1. caesium tin bromide (CsSnBr<sub>3</sub>) (#167): r2SCAN+rVV10 V/N 38.1 Å3/atom
2. Co1 Cs2 F6 Na1 (#225): r2SCAN+rVV10 enthalpy of formation -2.81 eV atom⁻¹
3. Nb1 Re1 Se4 (#51): optB86b-vdW V/N 20.9 Å3/atom
4. α-LiSiON: r2SCAN+D4 electric field gradient V<sub>zz</sub> at the N site -3.57 10²¹ V/m², N quadrupolar asymmetry parameter η<sub>Q</sub> 0.01, highest ¹⁴N NQR frequency 1.329 MHz
5. Be1 C2 Li2 N4 (#122): DFT-HSE06 calculated band gap 5.48 eV
6. Nd2 P4 Zn3 (#194): r2SCANh V/N 21.3 Å3/atom
7. C2 N3 Tl1 (#63): r2SCAN+rVV10 wavenumber of the softest optical phonon 15 cm^-1, maximum phonon frequency ω<sub>max</sub> at Γ (with NAC) 2311 cm^-1, total width Δω of the hyperbolic spectral ranges 289 cm^-1
8. LiCa2Ga (Fm-3m): DFT-r2SCAN enthalpy of formation -0.31 eV atom⁻¹
9. Cd1 Mg1 Rh1 (#107): DFT-r2SCAN V/N 16.9 Å3/atom
10. Au3 Cs1 (#47): DFT-r2SCAN total magnetic moment per atom 0.00 μB per atom
11. Cs2HF (P4/mmm): r2SCAN+rVV10 total magnetic moment per atom 0.00 μB per atom
12. BaNb2O3N2 (C2/m): r2SCAN+rVV10 total magnetic moment per atom 0.00 μB per atom